DFT results

r²SCAN gives Ca$_{2}$Ir$_{3}$Ge$_{5}$ (space group Ibam, no. 72) a CIELAB lightness L* of 72, a colour parameter a* of 2, a CIE b* of 3 and a CIELAB chroma C* of 3.
r²SCAN predicts that MoNi$_{2}$Pt$_{2}$ (space group C2/m, no. 12) has an optical dielectric constant (real part, 633 nm) of -2.2 and an imaginary part of the dielectric function at 633 nm of 47.
r²SCAN predicts that Ir$_{3}$InGa$_{2}$ (space group P4/mmm, no. 123) has an optical dielectric constant (real part, 633 nm) of 1.1 and an imaginary part of the dielectric function at 633 nm of 15.
r²SCAN predicts that CaPtInSn (space group Amm2) has a CIELAB lightness L* of 77, a colour parameter a* of 1, a CIE b* of 0.00 and a CIELAB chroma C* of 1.
r2SCAN shifted to the HSE06 gap gives Na$_{4}$SnO$_{4}$ (space group Cmcm, no. 63) a long-wavelength index of refraction of 1.65, an ion-clamped dielectric constant of 2.73, a n(589 nm) of 1.69, an optical anisotropy Δn in the long-wavelength limit of 0.042, a double refraction for 589 nm light of 0.044 and an Abbe value of 23.
r²SCAN predicts that VPt$_{6}$Al (space group P4/mmm, no. 123) has a cell volume per atom of 14.7 A^3/atom.
HSE06 predicts that Yb$_{4}$Ge$_{3}$O$_{9}$F$_{6}$ (space group Cmcm, no. 63) has a theoretical bandgap energy of 4.60 eV.
r²SCAN gives Ba6MgIn3 (space group P21/m) a DOS at E$_{F}$ of 0.75 per eV per atom.
r²SCAN gives BaMg$_{2}$ZnIn (space group I4mm, no. 107) a N_5d(E$_{F}$) of Ba in states/(eV·Ba atom) of 1.04, a N_3d(E$_{F}$) of Zn in states/(eV·Zn atom) of 0.006, a N_5s(E$_{F}$) of In in states/(eV·In atom) of 0.043 and a N_5p(E$_{F}$) of In in states/(eV·In atom) of 0.93.
r2SCAN+rVV10 gives Pb$_{6}$Sb$_{2}$AsI$_{3}$ (space group C2/m, no. 12) a Bader partial charge averaged over Pb sites of 0.69 e, a Bader partial charge averaged over Sb sites of -0.75 e, a Bader partial charge averaged over As sites of -0.95 e and a Bader partial charge averaged over I sites of -0.57 e.
r2SCAN+rVV10 gives ZnSnAs2 (space group R3m) an average volume of zinc atoms by Bader partitioning of 16.2 Å³, an average volume of tin atoms by Bader partitioning of 24.7 Å³ and an average volume of arsenic atoms by Bader partitioning of 29.5 Å³.
HSE06 gives Tl$_{2}$ZnSiSe$_{4}$ (space group I$\bar{4}$2m, no. 121) a theoretical min. direct gap of 1.02 eV, a theoretical SOC-corrected band gap of 0.76 eV and a theoretical direct band gap with SOC of 0.81 eV.
r2SCAN+rVV10 gives ordered BaSe$_{0.25}$S$_{0.75}$ (space group P2/m, no. 10) a formation energy per atom of -2.36 eV per atom.
HSE06 predicts that PoCl$_{3}$F (space group C2/m, no. 12) has a theoretical min. direct gap of 3.96 eV, a theoretical SOC-corrected band gap of 3.24 eV and a theoretical direct band gap with SOC of 3.26 eV.
r²SCAN gives CaMnGa$_{4}$ (space group Pmma, no. 51) a N_3d(E$_{F}$) of Ca in states/(eV·Ca atom) of 0.25, a N_3d(E$_{F}$) of Mn in states/(eV·Mn atom) of 0.91, a N_4s(E$_{F}$) of Ga in states/(eV·Ga atom) of 0.047 and a N_4p(E$_{F}$) of Ga in states/(eV·Ga atom) of 0.25.
r²SCAN gives ZnSn (space group P6$_{3}$/mmc, no. 194) an unscreened plasma energy of the conduction electrons of 8.29 eV, a minimum Drude plasma frequency over polarization directions of 8.19 eV, a position of the lowest plasmon resonance of 12.77 eV, a plasmonic quality factor −ε$_{1}$/ε$_{2}$ at 633 nm of 1.7, a solar absorptance of an opaque sample of 16 % and a fraction of daylight transmitted by a 10-nm-thick film of 19 %.